First-principles data

We ran HSE06 on an O atom (bonded to 2 Si at 1.63 to 1.64 Å with an angle of 138°; 3.2 Å from the defect's centre; 0.1 Å into the Si from the interface) at a Si dangling bond (backed by three Si, a centre of the Pb family) (charge 0; spin moment 1 μB; 1.3 Å into the Si from the interface) in a stack of SiO2-covered Si(001) (model #4) (remark: one small model of the interface) and found that its oxygen partial atomic charge (IAO scheme, ground state) is -0.89 e.

When an O atom (bonded to 1 Si at 1.63 Å, 1 Zn at 1.91 Å and 1 In at 2.18 Å; 0.9 Å into the amorphous InGaZnO4 from the interface) in a stack of a-SiO2 on a-InGaZnO4 (model 2) is calculated with HSE06 (remark: one small model of the interface), the oxygen partial atomic charge (IAO scheme, ground state) is -1.02 e.

We ran HSE06 on an O atom (bonded to 2 Al at 1.75 to 1.77 Å and 1 Ga at 2.17 Å; 4.9 Å from the defect's centre; 1.8 Å into the amorphous Al2O3 from the interface) at an O vacancy (charge 0; 2.8 Å into the amorphous In3GaZn2O8 from the interface) in a stack of amorphous Al2O3 on amorphous In3GaZn2O8 (remark: one small model of the interface; includes a wider rearrangement of the stack) and found that its oxygen partial atomic charge (IAO scheme, ground state) is -0.89 e.

We ran HSE06 on an O atom (bonded to 1 Si at 1.71 Å and 2 Hf at 2.07 to 2.16 Å; 3.0 Å from the defect's centre; 0.2 Å into the monoclinic HfO2 from the interface) at interstitial H (charge +1; 2.2 Å into the amorphous SiO2 from the interface) in a stack of m-HfO2(001)/a-SiO2 heterostructure (remark: one small model of the interface; includes a wider rearrangement of the stack) and found that its oxygen partial atomic charge (IAO scheme, ground state) is -0.81 e.

We ran HSE06 on an O atom (bonded to 2 Si at 1.62 Å with an angle of 151°; 2.7 Å into the amorphous SiO2 from the Si/SiO2 interface at the channel's upper face) in a stack of Si(001) channel with La-doped HfO2/SiO2 as gate dielectric (remark: one small model of the interface) and found that its oxygen partial atomic charge (IAO scheme, ground state) is -0.92 e.

When an O atom (bonded to 2 Si at 1.63 to 1.64 Å with an angle of 125°; 2.8 Å from the defect's centre; 0.6 Å into the amorphous SiO2 from the interface) at a C dangling bond (backed by three Si) with added F (charge 0; 0.2 Å into the 4H-SiC from the interface) in a stack of 4H-SiC(11-20) with an overlayer of SiO2 is calculated with HSE06 (remark: one small model of the interface), the oxygen partial atomic charge (IAO scheme, ground state) is -0.88 e.

When an O atom (bonded to 3 Al at 1.81 to 1.88 Å; 0.6 Å into the amorphous Al2O3 from the interface) in a stack of a-Al2O3/a-InGaZnO4 stack is calculated with HSE06 (remark: one small model of the interface), the oxygen partial atomic charge (IAO scheme, ground state) is -0.89 e.

When an O atom (bonded to 3 Al at 1.77 to 2.08 Å; 3.0 Å from the defect's centre; 3.4 Å into the amorphous Al2O3 from the interface at the Ga face (0001) of GaN) at an O vacancy (charge +2; 0.8 Å into the amorphous Al2O3 from the interface at the Ga face (0001) of GaN) in a stack of Al2O3 on GaN(0001) is calculated with HSE06 (remark: one small model of the interface; the glass has partly ordered; includes a wider rearrangement of the stack), the oxygen partial atomic charge (IAO scheme, ground state) is -0.88 e.

We ran HSE06 on an O atom (bonded to 3 Al at 1.84 to 1.90 Å; 3.0 Å from the defect's centre; 5.3 Å into the amorphous Al2O3 from the interface at the Ga face (0001) of Al0.25Ga0.75N) at an O vacancy (charge 0; 4.8 Å into the amorphous Al2O3 from the interface at the Ga face (0001) of Al0.25Ga0.75N) in a stack of Al2O3/Al0.25Ga0.75N(0001) (remark: one small model of the interface; the glass has partly ordered; atoms move off their sites) and found that its oxygen partial atomic charge (IAO scheme, ground state) is -0.87 e.

We ran HSE06 on an O atom (bonded to 2 Al at 1.85 to 1.91 Å and 2 Hf at 2.16 to 2.24 Å; 0.2 Å into the amorphous HfO2 from the interface) in a stack of amorphous HfO2 on amorphous Al2O3 (remark: one small model of the interface) and found that its oxygen partial atomic charge (IAO scheme, ground state) is -0.83 e.